First-principles data

According to r²SCAN, substitutional C on the O site in monoclinic hafnium(IV) oxide (on the O site with 3 Hf neighbours at a mean 2.08 Å, net spin 1 μB at charge +1 and 0 μB at charge 0, in a metastable form at charge 0) (remark: it has rearranged away from the named sites; one charge is never the lowest (negative U); such values missed their lab check) has an emission width at 0 K (electron capture at charge +1) of 0.42 eV.